Task: estimate the PBEsol, Reuss's bound at 300 K result for ScReAl [Imma].
Answer: Reuss bulk modulus at 300 K by PBEsol 151.9 GPa

Q: What does PBEsol, Reuss's bound at 300 K give for LiSrBi [P4/nmm]?
A: The Reuss bulk modulus at 300 K by PBEsol is 29 GPa.

Q: What does PBEsol, Reuss's bound at 300 K give for Ho₂AlGe₂ [P4/mbm]?
A: The Reuss bulk modulus at 300 K by PBEsol is 81.4 GPa.

Q: What does PBEsol, Reuss's bound at 300 K give for Al₈C₃N₄ [R3̄m]?
A: The Reuss bulk modulus at 300 K by PBEsol is 171.4 GPa.